r2SCAN gives the strontium rhodium boride SrRh12B6 in R-3m a ρ_calc of 9.58 g/cm^3, an energy above the convex hull of competing phases of 15 meV/atom, a cohesion energy of 5.87 eV per atom and a D(EF) of 0.77 per eV per atom.
r2SCAN gives the niobium aluminum carbide Nb4AlC2 in P63/mmc a ρ_calc of 6.94 g/cm^3, an energy above the convex hull of competing phases of 59 meV/atom, a cohesion energy of 6.90 eV per atom and a D(EF) of 0.57 per eV per atom.
r2SCAN+rVV10 predicts that the iron niobium telluride FeNbTe2 in P21/c has a ρ_calc of 7.05 g/cm^3, an energy above the convex hull of competing phases of 50 meV/atom, a cohesion energy of 4.54 eV per atom and a D(EF) of 0.27 per eV per atom.
r2SCAN predicts that BaSrCeHfO6 in P-1 has a ρ_calc of 6.91 g/cm^3, an energy above the convex hull of competing phases of 40 meV/atom and a cohesion energy of 6.63 eV per atom.
r2SCAN predicts that Fe6Ga2Al intermetallic in C2/m has a ρ_calc of 7.39 g/cm^3, an energy above the convex hull of competing phases of 35 meV/atom, a cohesion energy of 4.26 eV per atom and a D(EF) of 0.32 per eV per atom.
r2SCAN predicts that TaBeGa intermetallic in C2/m has a ρ_calc of 10.91 g/cm^3, an energy above the convex hull of competing phases of -44 meV/atom, a cohesion energy of 5.19 eV per atom and a D(EF) of 0.11 per eV per atom.
r2SCAN predicts that double perovskite Ca2ScNbO6 has a ρ_calc of 4.28 g/cm^3, an energy above the convex hull of competing phases of -25 meV/atom and a cohesion energy of 6.59 eV per atom.
r2SCAN predicts that Cu2ZnSnSeS3 in P1 has a ρ_calc of 4.89 g/cm^3 and an energy above the convex hull of competing phases of 13 meV/atom.
r2SCAN predicts that V2OsC in P63/mmc has a ρ_calc of 11.12 g/cm^3, an energy above the convex hull of competing phases of 25 meV/atom, a cohesion energy of 6.74 eV per atom and a D(EF) of 0.55 per eV per atom.
r2SCAN predicts that β-DyAl3 has a ρ_calc of 5.31 g/cm^3, an energy above the convex hull of competing phases of 8 meV/atom and a D(EF) of 0.27 per eV per atom. When DyAl3 (phase not stated) is measured, the density is 5.267 g/cm³ (X-ray density).
r2SCAN predicts that cubic Laves phase SrIr2 has a ρ_calc of 13.73 g/cm^3, an energy above the convex hull of competing phases of 52 meV/atom, a cohesion energy of 5.67 eV per atom and a D(EF) of 0.63 per eV per atom.
r2SCAN gives the scandium nickel germanide ScNi3Ge2 in P63/mmc a ρ_calc of 7.33 g/cm^3, an energy above the convex hull of competing phases of 40 meV/atom, a cohesion energy of 4.83 eV per atom and a D(EF) of 0.56 per eV per atom.